Within HSE06 on r2SCAN geometries, an O atom (bonded to 1 In and 2 Ga; 3.91 Å from the defect) at an O vacancy holding two H (charge 0; as two H on metals; the missing O was bonded to 2 Ga and 1 Zn; nearest metals Ga at 1.7 Å, Ga at 1.9 Å, Zn at 2.0 Å, Zn at 3.8 Å and In at 3.9 Å) in am-InGaZnO$_4$ (remark: such values missed their lab check; a learned potential made the glass) is found to have a ¹⁷O quadrupolar coupling constant C_Q of 5.24 MHz.